First-principles data

## ordered Ge0.2Si0.8C [I-4m2, No. 119]
DFT-PBEsol results
volume: 11 Å³/atom